DD-PBE0 on HSE06 geometries gives a substitutional Na impurity at the Al site in aluminum nitride (AlN) (charge -1, spin 1/2, about Cs symmetry, nucleus: Al with 4 N at 1.87 to 1.88 Å, 1.88 Å from the atom with the most spin, mean of 2 alike) a quadrupole coupling eQVzz/h of ²⁷Al of 4.13 MHz and a net spin on the atom (in its Voronoi cell) of -0.003 electrons.